We ran hybrid DFT (HSE06) on a neutral missing magnesium atom (v_Mg) (next to 1 Cu, 2 Ir, 5 La and 4 Mg) in Mg4La2IrCu [Amm2, No. 38] (cell size N_atoms = 24) and found that its DOS near EF (about ±0.4 eV) is 0.525 states/eV per atom.
When the TaAu5(1 0 0) surface [C2/m, No. 12] (17.9 Å thick) is calculated with DFT (LDA), the DOS near EF (about ±0.2 eV) is 0.453 states/eV per atom.
When HfSc2MnRu2 [I4/mmm, No. 139] is calculated with vdW-DF2, the net magnetization is 0.29 μB per atom.
We ran DFT-PBEsol on FeCoNi3 [Cmcm] and found that its volume is 10.5 Å3/atom.